Calculated properties

Crystal; Case; Theory; Remark; Result
the reaction Mo(PhMe)2* → Mo(cyclo[C(CH2)CHCHCHCHCH])(PhMe)* + H* on Mo(110); -; r2SCAN+rVV10//rev-vdW-DF2; the same calculation in rev-vdW-DF2 missed its lab check; "ETS − EIS, with the adsorbed reactant as initial state 0.43 eV; transition-state energy relative to the gas-phase reactant -1.91 eV"
reaction IrCp(CO)2* → IrCp(CO)* + CO* on Si-terminated IrSi(011) (axes b < a < c); -; rev-vdW-DF2; this method missed its lab check; "ETS − EIS, with the adsorbed reactant as initial state 0.17 eV; transition-state energy relative to the gas-phase reactant -2.06 eV"
Al–ligand bond breaking on Al-terminated Al3Ti(110) (Al(CH3CH(CH3)O)(CH3)* → Al(CH3CH(CH3)O)* + CH3*); -; r2SCAN+rVV10//rev-vdW-DF2; "the same calculation in rev-vdW-DF2 missed its lab check; the top lies below the separated reactants or products"; ETS − EIS, with the adsorbed reactant as initial state 0.95 eV
the reaction CH3NCH2CHN(CH3)CH3* → CH3NCH2CHN(CH2)CH3* + H* on Ni/Si-terminated NiSi(111); -; r2SCAN+rVV10//rev-vdW-DF2; the same calculation in rev-vdW-DF2 missed its lab check; ETS − EIS, with the adsorbed reactant as initial state 1.20 eV
reaction cyclo[C(CH(CH)(CH2))CCHC(CH3)(O)CCH]* → CH3C(O)CCHC(CCH)CH(CH)CH2* on Ru(10-15); -; rev-vdW-DF2; this method missed its lab check; ETS − EIS, with the adsorbed reactant as initial state 1.05 eV
CHOH* dissociation to HCO* + H* at the (211) surface of rhodium; -; r2SCAN+rVV10//rev-vdW-DF2; "the same calculation in rev-vdW-DF2 missed its lab check; the slab's lower magnetic state isn't used"; ETS − EIS, with the adsorbed reactant as initial state 0.68 eV
reaction cyclo[CCCHCHCHCH]* → CCHCHCHCHC* on Ru/Si-terminated CsCl-type RuSi(110); -; rev-vdW-DF2; this method missed its lab check; ETS − EIS, with the adsorbed reactant as initial state 1.14 eV
loss of one Br atom from adsorbed AlBr2 to the surface, forming AlBr* and Br*, on Al-terminated Al3Ta(110); -; optB88-vdW//rev-vdW-DF2; the same calculation in rev-vdW-DF2 missed its lab check; ETS − EIS, with the adsorbed reactant as initial state 0.58 eV
formation of TaCl* and an adsorbed nitrogen atom from TaNCl* on nitrogen-terminated ε-TaN(10-11); -; optB88-vdW//rev-vdW-DF2; "the same calculation in rev-vdW-DF2 missed its lab check; the saddle has no imaginary mode on a rigid slab"; ETS − EIS, with the adsorbed reactant as initial state 1.33 eV
the reaction Co(CH3CH(CH2)CH3)Cl* → CoCl* + CH3CH(CH2)CH3* on Al/Co-terminated CoAl(110); -; optB88-vdW//rev-vdW-DF2; "the same calculation in rev-vdW-DF2 missed its lab check; the program warned about an electronic state"; ETS − EIS, with the adsorbed reactant as initial state 0.18 eV
Me-amd* + SiCl2* formation from SiCl2N(C(CH3)(NCH3))(CH3)* on (111)-oriented, Si-terminated CoSi2; Me-amd: N,N'-dimethylacetamidinate; RPBE//rev-vdW-DF2; -; ETS − EIS, with the adsorbed reactant as initial state 0.81 eV
CH3CH2O* dissociation to CH3CHO* + H* at the (111) surface of iridium; -; RPBE//rev-vdW-DF2; -; ETS − EIS, with the adsorbed reactant as initial state 0.09 eV
scission of SiCl3F* into SiCl3* and F* on the (100) face of the δ phase of Ni2Si terminated by Ni (axes b < a < c); -; r2SCAN+rVV10//rev-vdW-DF2; "the same calculation in rev-vdW-DF2 missed its lab check; only an estimate, as no saddle converged"; "ETS − EIS, with the adsorbed reactant as initial state 1.12 eV; transition-state energy relative to the gas-phase reactant 0.03 eV"
reaction NbCp(CO)2* → NbCp(CO)* + CO* on Si-terminated NbSi2(10-12); -; RPBE//rev-vdW-DF2; the surface itself rearranges; ETS − EIS, with the adsorbed reactant as initial state 0.51 eV
CH3CHCH2* → CH2CHCH2* + H* on Al/Rh-terminated RhAl(110); -; rev-vdW-DF2; this method missed its lab check; "ETS − EIS, with the adsorbed reactant as initial state 0.67 eV; transition-state energy relative to the gas-phase reactant -0.36 eV"
the reaction CHCHCHCHCHO* → CHCHCHCHCO* + H* on Co(0001); -; RPBE//rev-vdW-DF2; -; ETS − EIS, with the adsorbed reactant as initial state 0.35 eV